Computed values

| Crystal | Symmetry | Case | Theory | Remark | Result |
|---|---|---|---|---|---|
| SrLaO4 | Cm | +1.5% biaxial strain in the (100) plane | DFT-HSE06 | - | frequency of the lowest Γ-point optical mode (negative values denote imaginary frequencies) -241.3 1/cm |
| Rb3WO3F3 | R3 | - | DFT-PBEsol | - | calculated smallest direct gap 4.559 eV |
| LaYO3 | P3m1 | -0.75% biaxial strain in the (0001) plane | DFT-r2SCAN | - | calculated smallest direct gap 4.924 eV |
| RbMgAgTe2 | I-4m2 | - | DFT-r2SCAN | - | density 4.868 g/cc; mean nearest-neighbour distance 3.062 Å; a-axis length 4.546 Å; lattice parameter c 15.61 Å; average nearest-neighbor distance at the 8-coordinate Rb site 3.879 Å |
| ZrMnZn4 | F-43m | - | HSE12s | - | calculated VBM–CBM gap 0.00 eV |
| AlB4As5 | R3m | - | PET-OMat-S (machine-learned potential) | - | C44 71.30 GPa; Poisson's ratio ν_H in the Hill approximation 0.197; empirically estimated Vickers hardness 11.91 GPa; polycrystalline P-wave velocity 6.656 km/s; speed of sound (shear waves, polycrystal) 4.088 km/s; Θ_D (elastic) 537.1 K |
| KBrCl2 | R-3m | - | DFT-PBEsol | - | formation energy -1.11 eV atom⁻¹ |
| B3N2P | Imm2 | +3.6% biaxial strain in the (100) plane, other dimensions held | SOGGA11 | doubtful: the gap is so narrow that the bands may be crossed or inverted | calculated VBM–CBM gap 0.07 eV |
| Pt2SiGe3 | P3m1 | - | DFT-HSE06 | - | calculated VBM–CBM gap 0.00 eV |
| Ge5S2Se2Te | R3m | - | DFT-r2SCAN | doubtful: it relaxed to a cell whose proportions differ from the given one's by over 8% | V/N 23.5 Å³/atom |
| Sc2RuNi | P4/mmm | - | r²SCAN+SOC | doubtful | electronic DOS in a window of about ±0.2 eV centered on the Fermi energy 0.380 states/eV per atom; average Fermi velocity 4.041 10⁵ m/s |
| ZrSn2S4Se2 | P3m1 | at 2 GPa | r²SCAN+D3(BJ) | - | ΔV/V_0 -5.468 % |
| CsHF | C2/m | - | PET-MAD-S 1.6 (machine-learned potential) | - | frequency of the lowest Γ-point optical mode (negative values denote imaginary frequencies) 38.92 1/cm |
| YIr2Zn | R3m | on the lattice of YCo2Zn | vdW-DF2 | - | electronic DOS in a window of about ±0.2 eV centered on the Fermi energy 0.888 states/eV per atom; average Fermi velocity 2.699 10⁵ m/s |
| HfZrIr2As2 | P-4m2 | - | RPA@r²SCAN | - | formation energy -0.95 eV atom⁻¹ |
| Sr2Sc2O5 | C2/m | - | DFT-r2SCAN | - | V/N 14.7 Å³/atom |